DFT results

Q: What does r2SCAN meta-GGA give for In2Zr3OF12 [R-3m]?
A: The shear modulus is 28.9 GPa, the Young's modulus is 74.8 GPa, the Poisson ratio is 0.29, the density is 4.82 g/cm³, the hydrostatic bulk modulus is 51.3 GPa and the universal anisotropy index is 2.3.

Q: What does r2SCAN+rVV10 give for ordered KFeSe₀.₅S₁.₅ [P1]?
A: The energy of formation is -1.00 eV per atom.

Q: What does r2SCAN meta-GGA give for Fe5Cu [Cmmm]?
A: The mean Bader basin volume (Fe) is 11.7 Å³ and the mean Bader basin volume (Cu) is 12.3 Å³.

Task: estimate the r2SCAN+rVV10 result for Ba3ZnGa [Cmcm].
Answer: resistivity times mean free path along worst axis 106 ×10⁻¹⁶ Ω m²

Q: What does r2SCAN meta-GGA give for intermetallic Y₂Sc₃ [R3̄m]?
A: The volume is 28.6 Å³ per atom.

Q: What does r2SCAN meta-GGA give for intermetallic HfWZn₄ [F4̄3m]?
A: The bulk modulus is 161 GPa.

Q: What does r2SCAN meta-GGA give for intermetallic Ho₈CoIn₃ [P6₃mc]?
A: The energy of formation is -0.44 eV per atom.

Task: estimate the r2SCAN meta-GGA result for K4TiO4 [P-1].
Answer: nearest neighbours (Ti–O) 1.83 Å and nearest neighbours (K–O) 2.60 Å

Q: What does r2SCAN meta-GGA give for intermetallic Y₃NiGa₃Sn₂ [P6̄2m] (remark: metallic, and in good metals electrons carry most of the heat)?
A: The bulk over shear modulus is 1.99, the longitudinal sound speed is 4.30 km/s, the transverse sound speed is 2.36 km/s, the mean sound speed is 2.63 km/s, the Debye temperature is 281 K and the minimum lattice thermal conductivity is 0.65 W/(m K).

Q: What does r2SCAN+rVV10 give for barium gallium arsenide (BaGaAs) [C2/m]?
A: The states at the Fermi level per eV per atom of its element (Ba 5d) is 0.20, the states at the Fermi level per eV per atom of its element (Ga 4s) is 0.014, the states at the Fermi level per eV per atom of its element (Ga 4p) is 0.16, the states at the Fermi level per eV per atom of its element (As 4s) is 0.012 and the states at the Fermi level per eV per atom of its element (As 4p) is 0.070.

Task: estimate the r2SCAN meta-GGA result for ordered Sr₀.₅Ca₀.₅Ag₂ [Imm2].
Answer: nearest neighbours (Ag–Ag) 2.77 Å, nearest neighbours (Ca–Ag) 3.25 Å and nearest neighbours (Sr–Ag) 3.27 Å

Q: What does r2SCAN+rVV10 shifted to the HSE06 gap give for gamma-cesium lead iodide?
A: The refractive index at 589 nm (along a) is 2.49, the refractive index at 589 nm (along b) is 2.57 and the refractive index at 589 nm (along c) is 2.46.
As measured, CsPbI3 (phase not stated) has a refractive index of 2.46 (at 435 nm).